DFT results

| Formula | System | Theory | Remark | Initial-state Bader charge of Mo (no core hole) [e] | Bader charge on Mo in the core-hole state, including the charge of the hole [e] |
|---|---|---|---|---|---|
| bare Mo(110) | surface Mo atom (bonded to 10 Mo, and to F and N of the adsorbate; 0.1 Å above the adsorbate-free surface's top heavy atom) beside reacted NF3 (split into N (on Mo) and 3 × F (on Mo)), coverage 0.89 per nm² | r²SCAN on r²SCAN+rVV10 geometries | other products may be lower | 0.37 | -0.04 |